Simulation summary

crystal	space group	system	method	result
Zr3Ba2O8(110) slab	C2/m	17.2 Å thick film	HSE06	calculated minimum direct energy gap 5.246 eV
Sr2SbBr	I4_1/amd	-	OFR2	calculated minimum direct energy gap 1.258 eV
Cs2TeCl4Br2(100) slab	I4/mmm	3.8 Å thick film	r2SCAN	calculated minimum direct energy gap 3.004 eV
RbKMgH4	I4mm	(100) surface, 6.1 Å film	HSE06	calculated minimum direct energy gap 3.111 eV
Ag2CaBa2S4	C2/m	-	HSE06	calculated minimum direct energy gap 2.462 eV
Al3In2P3As2	Imm2	-	PBEsol	calculated minimum direct energy gap 1.193 eV
GaIn3P3Sb(010) slab	Amm2	12.5 Å thick film	HSE06	calculated minimum direct energy gap 0.737 eV
strontium arsenide	Immm	-	HISS	calculated minimum direct energy gap 0.958 eV; hole effective mass m_h* harmonically averaged over directions 0.735 mₑ
PbCdI4	C2/m	-	LDA	calculated minimum direct energy gap 2.396 eV
cesium hexachlorocerate(IV)	P-3m1	(0001)-oriented surface, 12.0 Å thick film	N12-SX	calculated minimum direct energy gap 4.063 eV
Zn2MgTe3(100) slab	I-4m2	4.4 Å thick film	HSE06	calculated minimum direct energy gap 3.199 eV
HgMg2Se3(010) slab	Cc	19.1 Å thick film	r2SCAN	calculated minimum direct energy gap 1.944 eV
Sb2SSeTe	Cm	-	SCAN+rVV10	calculated minimum direct energy gap 0.389 eV
TlLuS2(11-20) slab	R-3m	5.8 Å thick film	PBEsol	calculated minimum direct energy gap 1.190 eV
Zn4BeS5(11-20) slab	R3m	3.7 Å thick film	HSE06	calculated minimum direct energy gap 4.256 eV
Al2InB2As5(11-20) slab	R3m	3.8 Å thick film	HSE06	calculated minimum direct energy gap 2.105 eV